Calculated properties

* CsPbSe3 (P-1): HSEsol (remark: doubtful) directional harmonic mean hole mass ⟨1/mh*⟩⁻¹ 0.595 m_0
* Sr2Bi2NiTe2O12 (R-3): r²SCAN directional harmonic mean hole mass ⟨1/mh*⟩⁻¹ 4.234 m_0, maximum local spin moment 1.688 μB
* ordered MgSe0.25Te0.75 (Amm2): EV93 directional harmonic mean hole mass ⟨1/mh*⟩⁻¹ 0.546 m_0
* ordered InSe0.25S0.75, 2D sheet: rSCAN directional harmonic mean hole mass ⟨1/mh*⟩⁻¹ 3.909 m_0
* β-TeI, 2D sheet, 1 layer: LDA directional harmonic mean hole mass ⟨1/mh*⟩⁻¹ 0.314 m_0
* AcFBrI (R3m), sheet, 1 layer: r²SCAN+D3(BJ)+SOC directional harmonic mean hole mass ⟨1/mh*⟩⁻¹ 0.654 m_0
* Rb3HCl2 (P-3m1): mBEEF (remark: doubtful) directional harmonic mean hole mass ⟨1/mh*⟩⁻¹ 7.635 m_0
* magnesium tin selenide (Mg4SnSe5) (Imm2): PBEsol (remark: doubtful) directional harmonic mean hole mass ⟨1/mh*⟩⁻¹ 2.184 m_0
* La2Si2O7 (C2/m): r²SCAN (remark: doubtful) directional harmonic mean hole mass ⟨1/mh*⟩⁻¹ 2.309 m_0
* sodium lithium beryllium antimonide (NaLi3Be4Sb4) (I4mm): r²SCAN directional harmonic mean hole mass ⟨1/mh*⟩⁻¹ 0.248 m_0, ΔE_mix vs. P4/nmm NaBeSb and P4/nmm LiBeSb 13.15 meV per atom
* potassium thallium selenide (KTlSe3) (Cmc21): r²SCAN+SOC directional harmonic mean hole mass ⟨1/mh*⟩⁻¹ 1.011 m_0
* Ag4In4Se3S5 (P1): r²SCAN directional harmonic mean hole mass ⟨1/mh*⟩⁻¹ 0.339 m_0, ΔE_mix vs. Pna21 AgInS2 and Pna21 AgInSe2 3.090 meV per atom